First-principles data

According to PBE, NaAg₄Br₅ in C2/m (+1.6% biaxial strain in the (001) plane) has a cell parameter a of 13.95 Å, a b-axis length of 4.244 Å, a c lattice constant of 10.04 Å, a density ρ of 5.520 g cm⁻³, a mean distance to the closest neighbouring atom of 2.883 Å and a shortest Ag–neighbor distance in the first coordination shell of 2.857 Å.